Computed values

a mean-field microkinetic model on rev-vdW-DF2 (worse than guessing on published processes) gives thermal ALD of Ni on Ni(111) from Ni(CH2CHCH2)2, then O2, then H2 (doses: 10 Pa for 2 s then 100 Pa for 10 s then 100 Pa for 10 s, with 5 s purges) (remark: this model missed its lab check; may miss an oxide, with no Hubbard U; the model has no sink for the precursor's carbon, so any that stays limits growth; no sign that the precursor is stable; the precursor may go on decomposing, so the real window may end far lower; the film may be impure; by-products leave only because the model's crowding weakens their binding) a highest temperature of the ALD window (scanned from 50 to 400 °C) of 250 °C. PBEsol ΔSCF on r2SCAN+rVV10 geometries predicts that a Si atom (in a molecule with no bond to the surface; bonded to O and 3 C) of intact adsorbed SiMe3(OEt) on (OH + H)/Si(100)-(2×1) (one pair per dimer, all OH on one side of the row) (coverage 0.85 per nm²) (remark: not checked against measurements; the surface is metastable, as it has a lower form) has a core-level Si 2p3/2 binding-energy shift (relative to Si bonded to O and 3 C in gaseous SiMe3(OEt)) of -0.04 eV. r2SCAN on r2SCAN+rVV10 geometries predicts that a free-standing (011) slab of antipolar orthorhombic (Pbca) Hf₀.₅Zr₀.₅O₂ with 8 cation layers (indexed on a 10.0 × 5.2 × 5.1 Å cell, Hf and Zr in alternate planes, with 6 H2O taken up on each face per 73 Å² cell) (remark: the same calculation in r2SCAN+rVV10 missed its lab check) has a surface energy (mean of both faces, relative to the crystal and free H2O at 0 K) of -0.2 J/m2 and an energy change from the bare film (per H2O taken up, negative if favorable) of -1.500 eV. r2SCAN gives an O atom (bonded to 2 Ga and 1 Zn; 3.50 Å from the defect) at an O vacancy (charge +2; the missing O was bonded to 2 Ga and 1 Zn; nearest metals Ga at 1.9 Å, Ga at 2.0 Å, Zn at 2.0 Å, Zn at 3.2 Å and Ga at 3.3 Å) in amorphous gallium-zinc oxide (2:1 Ga:Zn) (remark: such values missed their lab check; a learned potential made the glass; includes a lasting rearrangement of the glass) a quadrupole coupling C_Q of ¹⁷O of 4.93 MHz and a field-gradient asymmetry η of 0.71. r2SCAN+rVV10 gives AsH₃ adsorbed on a freestanding MoS₂ monolayer with one S vacancy per 16 top-layer S sites (coverage 0.72 per nm², intact) a net Bader charge on the adsorbate of 0.01 e and a vacuum level shift on adsorption of -0.06 eV. HSE06 (relaxed in HSE06) predicts that interstitial F in amorphous In-Ga-Zn-O with an In:Ga:Zn atomic ratio of 2:3:1 (Fermi level at the conduction band minimum, against ½F2) (remark: a learned potential made the glass; not checked against measurements) has a standard deviation over sites of the formation energy (charge -1) of 0.28 eV. rev-vdW-DF2 on r2SCAN+rVV10 geometries gives the reaction Si-Si + HCl → Si-Cl + H-Si of one molecule with one Si-Si bond in silicon (amorphous, hydrogenated, 10 at.% H, cell formula H₁₂Si₁₀₈) (at one 2.41 Å bond picked as typical, with the attacked Si bonded to 4 Si, and the leaving Si to 4 Si at angles of 90°, 107° and 118° to the bond) (remark: the same calculation in r2SCAN+rVV10 missed its lab check on reaction energies; a learned potential made the glass; some cells of the glass have a lower form) a reaction energy (from the free gas and the empty glass, negative if favourable) of -0.52 eV. PBEsol on rescaled r2SCAN geometries gives a free-standing 0.61 nm thick (110) film of Mo3Al in Pm-3n (7 atomic layers, both faces Mo-terminated and cut 0.87 Å above the next Al layer) (remark: this method missed its lab check on elements' work functions) a work function of 3.87 eV.